{"compound": "Y2Ru3Cu", "space_group": "R-3m, #166", "system": "(0001)-plane biaxial strain: +1.2%", "method": "DFT-PBEsol", "volume [Å³/atom]": 17.1}